First-principles data

DFT-r2SCAN run on Cu2ZnSnS4 (#82), gallium incorporated on the copper sublattice (site 1 of 2), 1 in every 10 substituted finished: lattice constant a = 5.451 Å, lattice constant c = 10.92 Å, mean distance from the doped site to its 4 nearest neighbours = 2.311 Å, change in volume per atom = 2.315 %